Calculated properties

Calculations on InMg7 [#187] with r2SCAN yield a formation energy of -0.04 eV per atom.